{"formula": "wurtzite AlN", "case": "complex formed by a N self-interstitial and a substitutional Sc impurity at the Al site, charge 0, spin 1/2, about Cs symmetry, nucleus: Al with 4 N at 1.87 to 1.90 Å, 4.49 Å from the atom with the most spin, mean of 2 alike", "xc": "HSE06 hybrid DFT", "remark": "the isotropic part lacks core polarization", "²⁷Al principal hyperfine constant Aii (smallest in magnitude) [MHz]": 10.7, "aluminum-27 A-tensor principal value ranked second by magnitude [MHz]": 10.9, "²⁷Al principal hyperfine constant Aii (largest in magnitude) [MHz]": 14.6}